Computed values

r2SCAN+rVV10 with HSE06 band edges predicts that Cl incorporated on the Se sublattice in 3R-GaSe (site 3a: 0 0 0.48) has a transition level above valence band (+1/-1) of 1.14 eV and a transition level below conduction band (+1/-1) of 0.70 eV.
r2SCAN gives the (100) surface of Sc2PdAg (P4/mmm) (ending in 2 Sc over PdAg and, on the other side, ending in PdAg over 2 Sc) a mean surface energy of 1.49 J/m² and a mean tensile surface stress averaged over directions of 0.9 N/m.
r2SCAN gives a LaCoSi3(001) slab (I4mm) (La termination above Si) a work function of 2.51 eV.
r2SCAN predicts that Sb at infinite dilution in ThAuSi (P-6m2) (remark: it replaces Si) has a heat of solution at saturation of 0.40 eV and a change of volume of 10.7 Å³ per solute atom.
HSE06 gives Li on Zn's site next to N on Se's site in zinc-blende ZnSe (F-43m) a net spin moment (charge -1) of 1 μB and a net spin moment (charge -2) of 0 μB.
r2SCAN+rVV10 gives a TeO2(110) slab (C2/c) (O termination above Te) a surface energy of 0.28 J/m2.
HSE06 predicts that Rb vacancy migration in rock-salt RbI (1- charge state) has a migration barrier (one hop, over the shortest distance, 5.23 Å) of 0.56 eV.
r2SCAN predicts that the (100) surface of TiTa2O6 (P42/mnm) (ending in 3 O over TiTa2) has an outer atoms move out from slab middle (O) of -0.01 Å.
r2SCAN gives a self-trapped hole in SrZnF4 (I41/a) a trapping energy of 1.53 eV, a level above valence band of 3.27 eV, a distortion energy of 1.74 eV and a hopping barrier of 0.57 eV.
r2SCAN gives an Y2PdCuAl4(100) slab (Amm2) (half a plane of YCu termination above Al) a work function of 3.12 eV.
r2SCAN gives Cl_{i} migration in rock-salt MgO (Fm-3m) (1- charge state) a migration barrier (in all three dimensions) of 1.01 eV.
r2SCAN with HSE06 band edges gives N incorporated on the S sublattice in antifluorite Na2S a zero phonon line (hole capture at charge -1) of 2.69 eV, a relaxation energy (hole capture at charge -1) of 0.66 eV, a mean phonon energy (hole capture at charge -1) of 29 meV, a lower bound on the Huang Rhys factor (hole capture at charge -1) of 22.5, a classical barrier to nonradiative capture (hole capture at charge -1) of 1.59 eV and an emission peak if radiative (hole capture at charge -1) of 2.04 eV.